First-principles data

| Crystal | Symmetry | Case | Functional | Remark | Hole mass (harmonic mean over directions) [m_e] |
|---|---|---|---|---|---|
| triclinic W2MnMgO8 | No. 2 | superlattice with a 2 + 2 repeat | r²SCAN | not the ground state; doubtful | 3.697 |
| orthorhombic HgMgCd4Se4Te2 | No. 31 | superlattice with a 2 + 2 repeat | PBEsol+D3 | - | 0.168 |
| monoclinic ordered Hf0.5Zr0.5O2 | No. 4 | superlattice with a 4 + 4 repeat | GGA-PBEsol | doubtful | 3.121 |
| monoclinic Y2SrSe2S2 | No. 3 | superlattice with a 2 + 2 repeat | vdW-DF3-opt2 | - | 0.624 |